compound  symmetry  case  method  remark  result
Cu3AlS4  I-42m  neutral Cu vacancy (site 2 of 2), 40-atom cell  r2SCAN  -  mean radial shift ⟨Δr⟩ of the defect's first neighbours (negative if inward) -0.009 Å; maximum change in position of a host atom 0.050 Å
SnGe5Si8  #160  -  PBEsol  -  near-Fermi-level density of states (DOS, window half-width ≈ 0.4 eV) 0.108 states/eV per atom
(11-20) Hf2S3 surface  #148  12.1 Å film  PBEsol  -  vacuum work function 4.5 eV
(100) Sr2Cu2ZnO2S2 surface  #139  4.0 Å film  r2SCAN  -  ionization potential (IP) 2.0 eV
LaCo3Rh2  Cmmm  -  PBEsol  -  net magnetization 0.9 μB/atom
BaPd8P2  C2/m  (001) surface, 22.5 Å film  HISS  -  calculated band-gap energy 0.0 eV
Mg6Y2Zr  P6/mmm  neutral Mg vacancy, 27-atom cell, from the pure elements  HSE06  doubtful: it includes the strain energy of another functional's geometry  formation enthalpy 1.4 eV
Hf3ZrSi8  #8  -  r2SCAN  -  mean Hf–neighbor distance (10 nearest neighbors) 2.787 Å; mean Zr–neighbor distance (10 nearest neighbors) 2.798 Å
KLaTi2O6  #123  N_O defect (site 2 of 3), 16.7% N  r2SCAN  -  unit-cell parameter a 3.924 Å; c-axis lattice parameter 7.917 Å; mean distance between the dopant and its 2 nearest neighbours 2.037 Å; change in average atomic volume 1.887 %
Ba2Ag3Al4Sn  #115  -  r2SCAN  -  near-Fermi-level density of states (DOS, window half-width ≈ 0.4 eV) 0.509 states/eV per atom
(001) ScAsSe surface  #62  18.1 Å film  HSE06  -  calculated minimum direct band gap 1.030 eV
(110) TaNb2W3 surface  #123  9.1 Å film  r2SCAN  -  vacuum work function 4.7 eV